{"formula": "a-Hf–Sr–O–N (22.1 at.% Hf, 22.1 at.% Sr, 34.6 at.% O and 21.2 at.% N)", "xc": "r²SCAN+rVV10", "remark": "a learned potential made the glass", "density ρ [g/cc]": 6.820, "Young's modulus of elasticity [GPa]": 83.9, "average number of nearest neighbors per cation": 5.54, "mean bond length ⟨d⟩ [angstrom]": 2.355, "per-atom formation energy [eV atom⁻¹]": -2.66}